{"compound": "CoNi7Ge8", "space_group": "P-1", "system": "(-111) surface", "method": "r2SCAN", "r2SCAN molecular adsorption energy of N2 [eV]": -0.60}
{"compound": "Ni7RhGe8", "space_group": "P-1", "system": "(-111) surface", "method": "r2SCAN", "r2SCAN molecular adsorption energy of N2 [eV]": -0.59}
{"compound": "ThP2(102) slab", "space_group": "Pnma, #62", "method": "r2SCAN", "r2SCAN molecular adsorption energy of N2 [eV]": -0.30}
{"compound": "In4IrLa(010) slab", "space_group": "Cmcm, #63", "method": "r2SCAN", "r2SCAN molecular adsorption energy of N2 [eV]": -0.33}
{"compound": "CoNb4Si(110) slab", "space_group": "P4/mcc, #124", "method": "r2SCAN", "r2SCAN molecular adsorption energy of N2 [eV]": -3.06}
{"compound": "AlY4Se3(100) slab", "space_group": "Pm-3m, #221", "method": "r2SCAN", "r2SCAN molecular adsorption energy of N2 [eV]": -1.82}
{"compound": "C15 YIr2", "space_group": "Fd-3m", "system": "(311) surface", "method": "r2SCAN", "r2SCAN molecular adsorption energy of N2 [eV]": -1.46}
{"compound": "Cu4LaSi2(041) slab", "space_group": "Cmmm, #65", "method": "r2SCAN", "r2SCAN molecular adsorption energy of N2 [eV]": -0.27}